Crystal, Symmetry, Case, Theory, Remark, Result
"H₂O₂-mediated Si–Si oxidation in water at the SiH(OH)-Si edge unit of a Si(100) cluster model (ten-atom Si cage, dangling bonds saturated with hydrogen)", -, "3 further explicit waters, etchant at 1 mol/L, multistep oxidation", ωB97M-V/C-PCM//B3LYP-D4, this method missed its lab check; the change with temperature is unreliable, log10(k_Eyring/s⁻¹) per bond at 80 °C with 1 mol/L etchant -1.3
aqueous [Sn(C2O4)(H2O)2], -, "distorted seesaw, singlet, ligand bound by 2 carboxyl O; ligand, in any protonation state: oxalate", ωB97M-V/SMD//B3LYP-D4 with no outer waters, -, energy of the highest occupied molecular orbital -10.072 eV; E_LUMO (possibly a diffuse state) 0.564 eV; continuum solvation free energy ΔG_solv -191.6 kJ/mol; dipole moment μ 15.83 D
(0001) surface of β-Si₃N₄ bearing 6.0 Si-H bonds and 6.0 NH groups per square nanometer, -, "reaction aniline → NHPh* + H* (by N-H scission, opening one of the surface's Si-N bonds), 1.50 nm² cell, gas at 10 Pa", transition-state theory on optB88-vdW//r2SCAN+rVV10, "r2SCAN+rVV10 missed its lab check on sticking probabilities; the product can fall back, so it assumes a further step that takes 1 s; with estimated vibrations", "log10 of the site-normalised net rate (s⁻¹) at 150 °C, parallel reactions not considered -26.0; log10 of the site-normalised net rate (s⁻¹) at 250 °C, parallel reactions not considered -23.7; log10 of the site-normalised net rate (s⁻¹) at 350 °C, parallel reactions not considered -22.1; log10 of the site-normalised net rate (s⁻¹) at 450 °C, parallel reactions not considered -20.9"
wurtzite aluminum nitride, "P6₃mc, no. 186", "Al_N, charge +2", r2SCAN, leaves out electrons in basins with no nucleus, "Q_Al (Bader, single atom at r = 2.6 Å from the defect centre) 2.35 e; average net Bader charge of 2 nitrogen atoms at a distance of 3.1 Å from the defect centre -2.38 e; Q_Al (Bader, single atom at r = 3.2 Å from the defect centre) 2.39 e; Q_N (Bader, single atom at r = 3.2 Å from the defect centre) -2.40 e; Q_N (Bader, single atom at r = 3.3 Å from the defect centre) -2.38 e; average net Bader charge of 2 aluminum atoms at a distance of 3.4 Å from the defect centre 2.40 e"
reaction 7 AlH3(N(CH3)3)(g) + TiI4(g) → Al3Ti(s) + 4 AlH2I(g) + 7 N(CH3)3(g) + 13/2 H2(g), -, -, rev-vdW-DF2, "this method missed its lab check, putting depositions too far uphill", electronic energy of reaction 2.79 eV; Gibbs free energy of reaction at 200 °C and 1 bar partial pressure of each gas -3.76 eV; Gibbs free energy of reaction at 300 °C and 1 bar partial pressure of each gas -4.99 eV; Gibbs free energy of reaction at 400 °C and 1 bar partial pressure of each gas -6.23 eV
IrO2, P42/mnm, "F migration by the interstitial mechanism, in the fastest direction, along [001], under 1 bar each of HF and H2, as if the solution stayed dilute and no compound formed", PBEsol + harmonic transition-state theory on rescaled r2SCAN geometries and vibrations, not checked against measurements, common logarithm of the permeability coefficient in atoms per metre per second at 100 °C -48.2; common logarithm of the permeability coefficient in atoms per metre per second at 400 °C -18.7; common logarithm of the permeability coefficient in atoms per metre per second at 800 °C -4.9
aqueous-phase reaction between Br₂ and Si(OH)₃(SiH₃) forming SiBr(OH)₃ and SiH₃Br, -, "undissociated molecules at 1 mol/L in pure water, no explicit solvent", LC-ωPBE-D3(BJ)/SMD//B3LYP-D4, checked against only a few measurements, ΔG_rxn at 25 °C -299.4 kJ/mol
reaction [SnCl₂(OH)₄]²⁻ + Cl⁻ + H⁺ ⇌ [SnCl₃(OH)₃]²⁻ + H₂O in aqueous solution, -, -, PBE0-D3(BJ)/SMD//B3LYP-D4 with no outer waters and a literature proton hydration energy, "not checked against measurements, and ωB97M-V/SMD's mean absolute error on binding constants is 8.1 log units", decimal logarithm of the equilibrium constant K at 25 °C 13.5
a-SiO₂ (4.1 OH/nm²), -, "reaction O-H* + Ru(EtCp)2 → O-Ru(EtCp)* + EtCpH (Ru(EtCp)2 = bis(ethylcyclopentadienyl)ruthenium) at a full inhibitor layer of (3-aminopropyl)triethoxysilane (bound by APTES + H* → SiC7H18NO2* + C2H6O; 1.4 per nm²), less one molecule per cell,, 1.45 nm² cell, gas at 10 Pa", transition-state theory on rev-vdW-DF2//r2SCAN+rVV10, not checked against measurements; one patch of a glass that a learned potential made; the slab has a lower form; with estimated vibrations, "Arrhenius Ea of the reaction from the adsorbed state at 250 °C 2.34 eV; log10 of the forward rate constant from the adsorbed state (s⁻¹) at 250 °C -11.5; lg(k_rev/s⁻¹), T = 250 °C 4.2; EA (Arrhenius) for volatile product desorption at 250 °C 1.36 eV; common logarithm of k_des in s⁻¹ for the volatile product at 250 °C 4.6; log10 of the forward rate per site in s⁻¹ at 250 °C, ignoring the reverse reaction -16.3"
the gas-phase reaction Ta(OH)5 → Ta(OH)4 + OH, -, -, a collision-limit estimate on ωB97M-V//PBE0-D3(BJ), not checked against measurements, common logarithm of an upper bound on the high-pressure-limit rate constant in s⁻¹ at 200 °C -32.8; common logarithm of an upper bound on the high-pressure-limit rate constant in s⁻¹ at 300 °C -23.9; common logarithm of an upper bound on the high-pressure-limit rate constant in s⁻¹ at 400 °C -17.6
low-density a-InGaZnO₄ model with ρ = 4.75 g·cm⁻³, -, "Ga atom (bonded to 5 O; 3.78 Å from the defect) at interstitial H (charge +1; as a hydroxyl; nearest metals Ga at 2.4 Å, In at 2.6 Å, Zn at 2.8 Å, Ga at 3.2 Å and Zn at 3.3 Å)", HSE06 on r2SCAN geometries, such values missed their lab check; a learned potential made the glass, C_Q (e²qQ/h) of ⁷¹Ga -7.5 MHz
CHC adsorbed on Co/Si-terminated CoSi(100) precovered with 12.8 Si per nm², -, 1.17 nm² cell, r2SCAN+rVV10//rev-vdW-DF2, the same calculation in rev-vdW-DF2 missed its lab check on clean surfaces; the slab's lower magnetic state isn't used, formation energy relative to CH₄(g) and H₂(g) 3.55 eV; ΔE_ads relative to the clean surface (positive = weaker adsorption) 0.04 eV
Mo(110) clean surface, -, "reaction Si2H6 → SiH3* + SiH3* (dissociative adsorption), 1.12 nm² cell", r2SCAN+rVV10, not checked against measurements, precursor-state adsorption energy before reaction (negative = bound) -4.83 eV; reaction energy relative to the separated reactants -5.11 eV
bond scission of adsorbed CF₄ that gives CF₃* and F* on copper (111), -, -, rev-vdW-DF2, -, "breaking F-C bond distance at the TS 2.14 Å; abs(ν_imag) at the TS, rigid slab 216 1/cm; net Bader charge of the adsorbate at the transition state -0.53 e; ZPE correction to the forward barrier -0.10 eV"
"hydroxylated bixbyite Y2O3(111), with 3.1 bridging OH per nm²", -, "reaction OH* + aniline → NHPh* + H2O (surface group's replacement), 1.94 nm² cell", rev-vdW-DF2//r2SCAN+rVV10, not checked against measurements; the product isn't quite the equation's, "energy of reaction between isolated reactants and isolated products 0.78 eV; energy of the adsorbed products relative to the separated reactants, before desorption -0.49 eV; energy of desorption of the gaseous product 1.27 eV"
baddeleyite-type hafnium oxide, -, "(La_Hf + V_O) complex, on the O site with 3 Hf neighbours at a mean 2.08 Å, net spin 1 μB at charge +2 and 0 μB at charge +1", HISS, the host also self-traps holes; such values missed their lab check, vertical photoionisation energy for hole release from charge state +2 2.19 eV
bare TiN(100) surface, -, "reaction [C6H6N]* + TiCl4 → Cl* + [C6H6N]TiCl3 at a full inhibitor layer of aniline (bound by aniline → C6H6N* + ½ H2; 4.5 per nm²), 1.78 nm² cell, gas at 10 Pa", transition-state theory on r2SCAN+rVV10, "not checked against measurements; from a constrained structure, not a true saddle; its electronic state is in doubt; the true top may be higher; with estimated vibrations", "log10 of the site-normalised net rate (s⁻¹) at 150 °C, parallel reactions not considered -24.4; log10 of the site-normalised net rate (s⁻¹) at 250 °C, parallel reactions not considered -19.9; log10 of the site-normalised net rate (s⁻¹) at 350 °C, parallel reactions not considered -16.9"
180° wall between polar domains on the (213̄0) plane of wurtzite Al₀.₁₆₇Ga₀.₈₃₃N, -, "an IDB* with a kink every 2½ cells, whose step moves those kinks, one random arrangement of 216 sites", r2SCAN+rVV10, -, ⟨d(Al)⟩ in the domain interior 1.893 Å; ⟨d(Ga)⟩ in the domain interior 1.943 Å; mean bond length of Al at the wall 1.886 Å; mean bond length of Ga at the wall 1.937 Å
bond-breaking step that turns adsorbed C₂H₅ into adsorbed CH₃CH plus hydrogen adatom on Si/Ti-terminated Ti₅Si₃(0001), -, -, harmonic transition-state theory on RPBE//rev-vdW-DF2, "its magnetic state may differ from rev-vdW-DF2's; the program warned about an electronic state; the barrier may be too low, as DFT didn't follow the whole path", "200 °C forward rate constant, log10(k/s⁻¹) 2.9; 300 °C forward rate constant, log10(k/s⁻¹) 4.7; 400 °C forward rate constant, log10(k/s⁻¹) 6.0; base-10 logarithm of the per-site reverse rate constant in s⁻¹ at 300 °C and unit coverages -1.7"
"loss of one Br atom from adsorbed SiBr₂I₂ to the surface, forming SiBrI₂* and Br*, on Si-terminated MoSi₂(112) in the tetragonal phase", -, -, rev-vdW-DF2, not checked against measurements; an adsorbate has partly split, ΔrE for separately adsorbed species -0.48 eV
RhNbSi, "Pnma, no. 62", "r2SCAN structure, axes b < a < c", r2SCAN with spin–orbit coupling + Boltzmann transport with a constant mean free path, the same calculation in r2SCAN missed its lab check; the mean Hall coefficient's sign depends on the scattering that is assumed, "low-field ordinary Hall constant at 295 K for a field applied along the a direction (positive if hole-like) 7.19 ×10⁻¹⁰ m³/C; initial slope dρ_H/dB of the ordinary Hall resistivity for B ∥ b at 295 K (negative if electron-like) 9.59 ×10⁻¹⁰ m³/C; low-field ordinary Hall coefficient RH at 295 K for B ∥ c -6.57 ×10⁻¹⁰ m³/C; ordinary Hall coefficient R0 in the weak-field limit at 295 K, averaged over directions (negative for electron-like carriers) 3.40 ×10⁻¹⁰ m³/C"
bare Ru(0001), -, "Hf(NO3)4 adsorbed on a full inhibitor layer of bis(dimethylamino)dimethylsilane (bound by SiMe2(NMe2)2 → SiC6H17N2* + ½ H2; 1.9 per nm²), 1.57 nm² cell", optB88-vdW//r2SCAN+rVV10, "not checked against measurements; the inhibitors move aside, over an unknown barrier", non-dissociative adsorption energy (negative if bound) -2.65 eV
HBr-mediated Al–Sb bond scission in the AlSb model cluster Al(OH)₂(H₂O)-SbH₂ in water, -, "3 further explicit waters, etchant at 1 mol/L, its parts already together, a path on which the metal first binds the new group", ωB97M-V/C-PCM//B3LYP-D4, "this method missed its lab check; the change with temperature is unreliable; the metal has fewer neighbors than in many solids, so may react far more easily than its film; the metal may hold too few waters; ωB97M-V's barriers on metals are below measured ones", log10(k_Eyring/s⁻¹) per bond at 80 °C with 1 mol/L pre-associated etchant 6.9
"Si(100)-(2×1) with two Cl atoms per dimer, one at each end", -, "N atom (bonded to H and 2 C) of intact adsorbed imidazole, coverage 0.85 per nm²", HSE06 ΔSCF on r2SCAN+rVV10 geometries, "a bond of the surface opens; less sure, as electrons probably drifted into a level that the hole pulls down", "N 1s core ionization energy (relative to the vacuum level of the surface with no adsorbate, calibrated using one experimental peak) 407.54 eV"
gaseous Ni(dmap)⁺, -, "triplet, cation of: (1-dimethylamino-2-propoxo)nickel", PBE0-D3(BJ)//ωB97X-D3(BJ), "the singlet is spin-contaminated, so the true gap may differ much", ΔE_elec(singlet − triplet) 0.30 eV
"Ge(GeH₃)₂F-GeH₃ + CH3COOOH reaction (aqueous Ge-Ge oxidation, cluster model of Ge)", -, "3 further explicit waters, etchant at 1 mol/L, one-step oxidation", PBE0-D3(BJ)/SMD//B3LYP-D4, this method missed its lab check; the change with temperature is unreliable; ωB97M-V's barriers for Ge and SiGe are far above those from measured etch rates, log10(k_Eyring/s⁻¹) per bond at 80 °C with 1 mol/L etchant -5.6
removal of AsH₃ from gaseous HfCl₄(AsH₃) to leave HfCl₄, -, -, r2SCAN-D4//ωB97X-D3(BJ), not checked against measurements, bond dissociation energy D_0 0.25 eV
corundum (alumina), -, "Hᵢ, net spin 1 μB at charge 0 and 0 μB at charge -1", HISS, one charge is never the lowest (negative U); such values missed their lab check, emission FWHM at 0 K for electron capture in charge state 0 0.89 eV; emission FWHM at 0 K for hole capture in charge state -1 0.94 eV
BeAu₂, "I4/mmm, no. 139", r2SCAN structure, PBEsol + Boltzmann transport with a constant mean free path, the same calculation in r2SCAN missed its lab check; the mean Hall coefficient's sign depends on the scattering that is assumed, "low-field ordinary Hall constant at 295 K for a field applied along the a direction (positive if hole-like) -0.396 ×10⁻¹⁰ m³/C; low-field ordinary Hall coefficient RH at 295 K for B ∥ c 0.349 ×10⁻¹⁰ m³/C; ordinary Hall coefficient R0 in the weak-field limit at 295 K, averaged over directions (negative for electron-like carriers) -0.148 ×10⁻¹⁰ m³/C"
interstitial Na in organosilicate glass (SiCOH) with a CH3/Si ratio of 2/3, -, "charge +1, mean over cells", r2SCAN, the glass is a bond-switching model, Bader atomic charge of Na at the TS of the hop 0.90 e; N↑ − N↓ at the saddle point of migration 0 Bohr magnetons; dNN(Na) at the migration transition state 2.18 Å; deformation energy of the glass at the diffusion transition state 0.60 eV
the reaction CH3CH2CH2* → CH3CH2CH* + H* on Ni/Si-terminated NiSi(111), -, -, RPBE//rev-vdW-DF2, not checked against measurements, ΔrE for separately adsorbed species 0.31 eV
incoming O atom adsorbed on Rh(111) with 9.9 CO per nm² already on the surface, -, 1.01 nm² cell, rev-vdW-DF2, this method missed its lab check on clean surfaces, formation energy relative to H₂O(g) and H₂(g) 0.81 eV; ΔE_ads relative to the clean surface (positive = weaker adsorption) 0.60 eV